Simulation summary

## amorphous multicomponent oxide with In, Ga and Zn cations in a mole ratio of 1:1:2, O atom (neighbours Ga at 1.78 Å (which has 3 O), Zn at 1.96 Å (4 O), Zn at 2.02 Å (4 O); 3.41 Å from the defect) at an O vacancy (charge +2; the missing O was bonded to 1 In, 1 Ga and 2 Zn; nearest metals Zn at 2.4 Å, In at 2.5 Å, Zn at 2.7 Å, Zn at 2.9 Å and Ga at 3.0 Å)
LAK ΔSCF on r2SCAN geometries results
remark: not checked against measurements; a learned potential made the glass; includes a lasting rearrangement of the glass; without the cell's charged background, about 0.2 eV higher per unit of positive charge
O 1s BE shift vs. mean O BE of the defect-free film: 0.57 eV

## gaseous SiF3(OtBu)⁺, doublet, cation of: (tert-butoxy)trifluorosilane
ωB97X-D3(BJ) results
net atomic charge of silicon in the Hirshfeld scheme: 0.72 e
least positive fluorine partial atomic charge (Hirshfeld): -0.15 e
most positive stockholder (Hirshfeld) charge of any F atom: -0.14 e
Hirshfeld charge on the tert-butoxide ligand: 0.72 e
Hirshfeld spin density on Si: 0.02
Hirshfeld spin population per F atom: 0.00

## diamond cubic Si, complex formed by interstitial C and substitutional Sb, charge 0, Cs symmetry, atom: the defect's C, with 3 Si as neighbours
DFT (r2SCAN) results
highest single-atom vibrational wavenumber with all other atoms frozen: 926 cm^-1
single-atom vibrational frequency along the axis of intermediate stiffness with all other atoms frozen: 779 cm^-1
lowest principal Einstein frequency of the atom with the rest of the lattice held fixed: 205 cm^-1

## gas-phase dissociation Te(OH)(OiPr) → Te(OH) + OiPr
B2GP-PLYP-D3(BJ)//ωB97X-D3(BJ) results
remark: not checked against measurements
ΔE_diss(0 K): 2.49 eV

## gaseous W(C2Me2)(CO)4⁺, doublet, cation of: (2-butyne)tetracarbonyltungsten
ωB97X-D3(BJ) results
ZPE: 3.259 eV

## InGaZnO4 in the amorphous state, reaction Zn-O + H2O → Zn-OH + H-O of one molecule with one Zn-O bond, for the bond that gave the lowest TS in the search
r2SCAN+rVV10 results
remark: barely checked against measurements; a learned potential made the glass; probably about 0.2 eV too low, to judge by coupled cluster on molecules; the search is unsure in glasses with a metal; the molecule may have easier ways to react; the attacked bond doesn't fully break; includes the molecule's move from another atom, where it may react more easily
activation energy Ea from the lowest-energy pre-reaction state at the bond: 0.29 eV

## Pt [Fm-3m, no. 225], under (001)[110] shear, all other stress components relaxed
DFT-PBEsol results
remark: sensitive to the electronic smearing; past the first instability in r2SCAN
τ_true(γ = 21%): 5.78 GPa

## nitrided SiO2 on Si0.75Ge0.25(110) strained to Si, Si atom (bonded to 4 O at 1.62 to 1.66 Å; 4.8 Å into the amorphous SiO2 from the interface) in a stack
r2SCAN ΔSCF on HSE06 geometries results
remark: atoms' shifts narrowly missed their lab check; one small model of the interface; the frozen core made Si's shifts 12% too large in test molecules; includes this model's interface dipole
Si 2p binding energy shift relative to the average inside the Si0.75Ge0.25 layer: 4.13 eV

## substitutional I on one Si site 4.1 Å below the Si-terminated NbSi2(10-12) surface
BEEF-vdW on rescaled rev-vdW-DF2 geometries results
remark: the same calculation in rev-vdW-DF2 missed its lab check on pure metals
I_Si defect formation energy with chemical potentials fixed by gas-phase HI minus ½ H2 for I and the elemental solid for Si: 3.37 eV

## a-InZnO (In:Zn = 1:1), O atom (bonded to 2 In and 2 Zn; 2.92 Å from the defect) at interstitial H (charge -1; as H on metal; nearest metals Zn at 1.7 Å, In at 1.8 Å, Zn at 2.7 Å, Zn at 2.8 Å and Zn at 2.8 Å)
HSE06 on r2SCAN geometries results
remark: such values missed their lab check; a learned potential made the glass; usually not the lowest form at this charge
¹⁷O quadrupole coupling C_Q (eQV_zz/h): -1.92 MHz

## an isolated pair of neutral Ar and Cs atoms, lowest electronic state found
scalar-relativistic r2SCAN results
HOMO eigenvalue at an interatomic distance of 0.6 Å: -3.28 eV
HOMO eigenvalue at an interatomic distance of 0.7 Å: -3.51 eV
HOMO eigenvalue at an interatomic distance of 0.8 Å: -3.99 eV
HOMO eigenvalue at an interatomic distance of 0.9 Å: -3.25 eV
HOMO eigenvalue at an interatomic distance of 1 Å: -2.14 eV
HOMO eigenvalue at an interatomic distance of 1.1 Å: -2.72 eV

## CO2 on a-Al2O3 with 7.2 F per nm², undissociated, 0.90 molecules/nm²
RPBE-D3//r2SCAN+rVV10 results
remark: not checked against measurements; one small patch, and a learned potential made the glass; the surface is metastable, as it has a lower form
ΔE_ads (negative means binding): -0.37 eV

## outward H diffusion step at the NiSi(111) surface terminated by Ni and Si, axes b < a < c, the most weakly bound atom of an adsorbed layer of 10.4 H atoms/nm² (8 per cell), with the others left on the surface, from its most stable site up to 2.15 Å deep to that on the surface
rev-vdW-DF2 results
remark: not checked against measurements
overall activation energy (no ZPE): 0.10 eV
zero-point energy (ZPE) contribution to the activation barrier: -0.03 eV
frequency factor at 300 °C: 9.5e+12 s⁻¹

## a 4-atom Rh cluster on monolayer WS2, lowest form found, unreacted with the surface
r2SCAN+rVV10 results
remark: this method missed its lab check
per-atom dissociation energy of the supported cluster into isolated adatoms: 0.81 eV
E_detach (one atom to an isolated adatom): 1.56 eV
E/atom above the bulk metal: 2.31 eV
Eb/n relative to isolated gas-phase atoms (positive = bound): 3.47 eV
ΔE of fission into supported clusters of size 2 and 2: 1.83 eV

## AlMe2Cl adsorbed on α-cristobalite SiO2(101) with 4.9 OCH3 per nm², coverage 0.61 per nm², reacted: split into AlCH3Cl (on O) and C2H6 (with CH3 from the surface, unbound), 1 Al-C bond opened
ωB97M-V//r2SCAN+rVV10 results
remark: not checked against measurements; counts from the monomer, though the vapour can be largely dimers; other products may be lower
adsorption energy of the reacted state relative to the gas-phase molecule (negative if exothermic): -3.35 eV

## breakdown of Co(PF3)2 already adsorbed on cobalt (0001) into Co(PF3)* and PF3*
RPBE//rev-vdW-DF2 results
remark: a bond is so stretched that an adsorbate may be little more than its pieces; a ligand is bound by another atom than usual; the saddle is mainly another motion than the bond's breaking; further bonds break past the saddle
ETS − EIS, with the adsorbed reactant as initial state: 0.16 eV

## fluorosilicate glass (SiOF) with 7 atomic percent fluorine (model composition Si36F8O68), reaction Si-O + H2 → Si-H + H-O of one molecule with one Si-O bond, one representative site, d(Si–O) = 1.62 Å, ∠Si–O–Si = 142°, attacked Si bound to 4 O, leaving O to 2 Si
r2SCAN+rVV10 results
remark: barely checked against measurements; the glass is a bond-switching model; probably about 0.2 eV too low, to judge by coupled cluster on molecules
transition state energy ETS (referenced to the free gas and pristine glass): 2.61 eV
activation energy Ea from the lowest-energy pre-reaction state at the bond: 2.74 eV

## wurtzite AlN [P63mc, no. 186], interstitial C, charge +1, spin 1/2, about Cs symmetry, nucleus: Al with 3 N at 1.85 to 1.86 Å and 1 C at 1.95 Å, 2.72 Å from the atom with the most spin, mean of 2 alike
DD-PBE0 on HSE06 geometries results
²⁷Al quadrupolar coupling constant: 9.98 MHz
Voronoi spin population of the atom: 0.064 electrons

## gas-phase reaction SiF2Cl2 → SiF2Cl + Cl
ωB97M(2)//PBE0-D3(BJ) results
bond strength as the dissociation enthalpy at T = 298 K: 480.6 kJ/mol

## missing Mo atom next to an adsorbed H atom in unsupported monolayer 2H-MoS2
hybrid DFT (HSE06) results
remark: such values missed their lab check
donor level (0/+) above Ev: 0.22 eV
donor level (0/+) below Ec: 2.00 eV
CTL (+1/0) w.r.t. vacuum: -6.16 eV
acceptor level (−/0) above Ev: 1.30 eV
acceptor level (−/0) below Ec: 0.92 eV
CTL (0/-1) w.r.t. vacuum: -5.07 eV

## breaking of the Si-O bond in a cluster model of SiO2, Si(OH)2F-OSiH3, by aqueous H2O2 along a pathway that preserves the latter's O-O bond, 3 extra explicit H2O, [etchant] = 1 M, associative pathway
ωB97M-V/SMD//B3LYP-D4 results
remark: this method missed its lab check
largest free energy barrier at 25 °C measured from the reactants or any preceding minimum: 77.6 kJ/mol
log10(k_Eyring/s⁻¹) per bond at 25 °C with 1 mol/L etchant: -0.8
log_10 of the second-order transition-state theory rate constant per bond in M⁻¹ s⁻¹ (25 °C, dilute limit): -0.8

## Ta2O5 in the amorphous state, reaction Ta-O + NH3 → Ta-NH2 + H-O of one molecule with one Ta-O bond, one representative site, d(Ta–O) = 2.02 Å, ∠Ta–O–Ta = 167°, attacked Ta bound to 6 O, leaving O to 2 Ta
r2SCAN+rVV10 results
remark: not checked against measurements; a learned potential made the glass; other bonds change too; the search is unsure in glasses with a metal
insertion energy of the intact molecule from the gas phase to a site beside the bond in the empty glass: -0.94 eV

## Mo [Im-3m, no. 229], tensile loading in the [211] direction, uniaxial stress state
DFT (r2SCAN) results
min. phonon freq. (17.5% tensile strain, small-supercell q-points, excl. Γ acoustic modes, imaginary if < 0): 2.62 THz

## Ru atom inserted into amorphous SiOCN containing 11% H, charge state +1, EF at midgap, averaged over the lowest-energy site of each cell
r2SCAN+rVV10 on r2SCAN geometries results
remark: not checked against measurements; the glass is a bond-switching model
E_sol (ref. bulk Ru): 4.12 eV
solution energy relative to a free Ru atom: -2.55 eV

## gaseous Ti(NCO)4⁻, doublet, anion of: tetrakis(isocyanato)titanium
ωB97X-D3(BJ) results
Ti(center)–N(ligand) distance: 1.980 angstrom
smallest angle between two Ti–N bonds at the same Ti atom: 104 deg
max. bond angle N-Ti-N: 113 deg

## dissociation of gaseous Au(CO) into Au and CO
r2SCAN-D4//ωB97X-D3(BJ) results
remark: not checked against measurements
ΔE_diss(0 K): 1.09 eV

## (0001)-oriented β-Si3N4 capped with Cl and NH at respective areal densities of 6.0 and 6.0 per nm², etch step (*N)2(*NH)SiCl + HF(g) → (*N)2(*NH)SiF + HCl(g) (HF replacing Cl), periodic slab with a lateral area of 1.50 nm²
HSE06-D3(BJ)//r2SCAN+rVV10 with a CCSD(T) cluster correction results
remark: not checked against measurements
E_ads = E(surface + reactant) − E(surface) − E(reactant): -0.13 eV
ΣE(isolated products) − ΣE(isolated reactants): -0.56 eV
E(adsorbed products) − E(separated reactants): -0.79 eV
desorption energy E_des of the volatile product: 0.22 eV

## YAl3N4 (yttrium aluminum nitride) [Cm, no. 8], interstitial Cr, atomically ordered alloy
DFT (r2SCAN) results
remark: this charge state isn't settled
Cr–N nearest-neighbour bond length for charge +5: 1.75 angstrom
Cr–N nearest-neighbour bond length for charge +3: 1.95 angstrom
Cr–N nearest-neighbour bond length for charge +2: 1.97 angstrom
Cr–N nearest-neighbour bond length for charge 0: 1.91 angstrom
Cr–N nearest-neighbour bond length for charge -1: 1.87 angstrom

## ceria (CeO2) [Fm-3m, no. 225], interstitial As
G₀W₀@r2SCAN + r2SCAN relaxation energies results
remark: a lower state may be missing; r2SCAN misplaces the host's 4f levels; an unsure finite-size correction; the host's gap may be too narrow; a doubtful quasiparticle; not converged with the cell's size; not checked against measurements
transition level (3+/5+) above Ev: 1.35 eV

## O vacancy near the interface in HfO2/SiO2/Si(110), 0.5 Å into the amorphous SiO2 from interface 1, the upper (110) face of Si against SiO2, total charge 0, reaction: Si-Si + H2 → Si-H + H-Si
RPBE + transition-state theory with a kT/h prefactor results
remark: one path at one site in one model; not checked against measurements
log10 kf (kf in s⁻¹, ZPE-corrected) at 125 °C: -0.2
log10 kf (kf in s⁻¹, ZPE-corrected) at 400 °C: 5.4
zero-point-corrected log10 of the reverse reaction rate in s⁻¹ at 125 °C: -8.3
zero-point-corrected log10 of the reverse reaction rate in s⁻¹ at 400 °C: 0.6

## cristobalite-like GeSe2 [I-42d, no. 122], Y at the Ge position, at the chemical-potential limit giving the lowest formation energy, Δμ(Y) = -5.57 eV, Δμ(Ge) = -0.9 eV (elemental references)
r2SCAN+rVV10 with HSE06 band edges results
remark: not converged with the cell's size; not checked against measurements
defect formation energy ΔHD,q (q = +1, EF = EV): 1.83 eV
defect formation energy ΔHD,q (q = -1, EF = EV): 2.99 eV
midgap formation energy: 1.80 eV

## baddeleyite-type HfO2, C at the Hf position, charge state -4, off-site C (interstitial–vacancy-like), free-carrier scattering neglected, defect concentration 1×10²⁰ cm⁻³, directionally averaged
PBEsol (partly with r2SCAN force constants) + T-matrix and Boltzmann transport results
remark: the same calculation in r2SCAN missed its lab check on dopants that give free carriers; the defect's scattering is probably a little low; the host's anharmonic force constants fit less well than usual
lattice thermal conductivity reduction at 300 K: 36 %
extra thermal resistivity at T = 300 K: 44 m K/kW